| Crystal | System | Theory | Remark | Result |
|---|---|---|---|---|
| the gas-phase dissociative electron attachment e⁻ + AlMe(OH)2 → AlMe(OH)⁻ + OH | - | B2GP-PLYP-D3(BJ)//ωB97X-D3(BJ) | not checked against measurements | thermochemical threshold energy at 0 K 4.55 eV |
| amorphous oxide with a metal composition of In:Ga:Zn = 1:1:4 | Zn atom (bonded to 4 O; 3.51 Å from the defect) at an O vacancy holding two H (charge +2; as one H on metal and a hydroxyl; the missing O was bonded to 1 In and 3 Zn; nearest metals Zn at 1.9 Å, Zn at 2.0 Å, Zn at 2.4 Å, In at 2.6 Å and Ga at 3.1 Å) | LAK on r²SCAN geometries | such values missed their lab check; a learned potential made the glass | quadrupole coupling C_Q of ⁶⁷Zn -39.9 MHz |
| H:In$_{0.5}$Ga$_{0.5}$P(001)-2×2 | reaction Ga(CH3)3(g) + H* → Ga(CH3)2* + CH4(g) (exchange with a surface group; the molecule's C atom bonds to the surface group's H atom, and the rest of the molecule stays on the surface) at a surface P atom, one H on each dimer, 1.28 nm² cell | transition-state theory on r²SCAN+rVV10 | not checked against measurements; one random arrangement of the alloy | log10 of the rate of crossing the barrier in s⁻¹ (from the gas at 1 Torr, per free site, 400 °C) 0.1; log10 of the rate of crossing the barrier in s⁻¹ (from the gas at 1 Torr, per free site, 550 °C) 0.2; log10 of the rate of crossing the barrier in s⁻¹ (from the gas at 1 Torr, per free site, 700 °C) 0.3; log10 of the rate constant of crossing the barrier in s⁻¹ (from the adsorbed state, 400 °C) 5.8; log10 of the rate constant of crossing the barrier in s⁻¹ (from the adsorbed state, 550 °C) 7.1; log10 of the rate constant of crossing the barrier in s⁻¹ (from the adsorbed state, 700 °C) 8.0 |
| fcc Cu | substitutional hafnium | RPBE | the same calculation in PBEsol missed its lab check | relaxation volume 11.1 Å³; slope of the formation energy with tensile biaxial strain in the (111) plane -112 meV/%; slope of the formation energy with tensile strain under uniaxial stress along [100] -16 meV/% |
| gaseous Ru(C4H6)(CO)3 | name: (butadiene)tricarbonylruthenium | ωB97X-D3(BJ) | - | Hirshfeld charge on the Ru atom 0.29 e; Hirshfeld charge on the butadiene ligand -0.15 e; Hirshfeld charge on each carbonyl ligand -0.05 e |
| one Pt atom on a free-standing trigonal-prismatic (1H) WSe$_2$ monolayer with two adjacent Se top-bottom pairs missing | - | rev-vdW-DF2 on r²SCAN+rVV10 geometries | the same calculation in r2SCAN+rVV10 missed its lab check | binding energy (at its deepest site, against the free atom, positive if bound) 5.64 eV; energy relative to the free atom (at the transition state for passing through) -4.82 eV; energy relative to an adatom on the pristine sheet (at its deepest site) -2.97 eV; energy relative to an adatom on the pristine sheet (at the transition state for passing through) -2.16 eV |
| amorphous Si3N4 with 4.3 NH2 and 4.3 NH per nm² | HfCl4 adsorbed on a full inhibitor layer of CF3COOH (bound by CF3COOH + NH2* → C2O2F3* + NH3; 3.4 per nm²), less one molecule per cell,, 1.16 nm² cell | transition-state theory on HSE06-D3(BJ)//r²SCAN+rVV10 | not checked against measurements; one patch of a glass that a learned potential made; the slab has a lower form; with estimated vibrations | Arrhenius activation energy of molecular desorption (250 °C) 1.09 eV; log10 of the rate constant of molecular desorption in s⁻¹ (150 °C) 5.3; log10 of the rate constant of molecular desorption in s⁻¹ (250 °C) 7.8; log10 of the rate constant of molecular desorption in s⁻¹ (350 °C) 9.5 |
| amorphous oxide with a metal composition of In:Ga:Zn = 1:1:2 | interstitial H (charge 0; as H on metal; nearest metals Zn at 1.7 Å, Zn at 2.3 Å, In at 2.7 Å, Ga at 2.7 Å and Zn at 3.0 Å) | LAK on r²SCAN geometries | not checked against measurements; a learned potential made the glass; this form is never the stable one in HSE06 | standard deviation of the whole ESR pattern from In, Ga and H hyperfine splittings 20.0 mT; standard deviation of the whole ESR pattern from In, Ga and H hyperfine splittings (without the nucleus that adds most) 9.4 mT; participation ratio of the spin (as a share of a cell of about 160 atoms) 0.032 |
| clean Ru(0001) | C atom (bonded to 3 H and C; C-C 1.52 Å; one of 2 alike) of intact adsorbed AlEt3, coverage 0.99 per nm² | r²SCAN ΔSCF on r²SCAN+rVV10 geometries | not checked against measurements; partly dissociated, with a bond stretched by over 18% | core-level C 1s binding-energy shift (relative to C bonded to 3 H and C in gaseous AlEt3, after adding the adsorbate-free surface's work function) -0.95 eV; initial-state part of the C 1s shift (relative to C bonded to 3 H and C in gaseous AlEt3, after adding the adsorbate-free surface's work function) 1.66 eV; final-state (screening) part of the C 1s shift (relative to C bonded to 3 H and C in gaseous AlEt3, after adding the adsorbate-free surface's work function) -2.61 eV |
| an isolated pair of neutral Mg and Nb atoms | lowest electronic state found, head-on collision, by centre-of-mass energy | scalar-relativistic MP2 | not checked against measurements | distance of closest approach (at 3000 eV) 0.3275 Å |
| reaction Ir(EtCp)(chd)* → Ir(EtCp)* + chd* on Ir(111) | chd: 1,3-cyclohexadiene | RPBE//rev-vdW-DF2 | the path may rise further; only an estimate, as no saddle converged; the reactant is unbound in this method, so this means little | activation barrier from the adsorbed reactant 0.88 eV |
| α-cristobalite SiO$_2$(101) at a single-silanol coverage of 4.9 groups/nm² | etch step (*O)3SiF + CHF3(g) → (*O)2SiF2 + *OCHF2 (CHF3 breaking the Si-O back bond), 1.63 nm² cell | r²SCAN+rVV10 | charges from the smooth valence density | Bader charge of the reacting Si atom at the transition state 3.28 e; Bader charge of the reacting O atom at the transition state -1.54 e; Bader charge of the reacting C atom at the transition state 1.65 e; Bader charge of the reacting F atom at the transition state -0.83 e |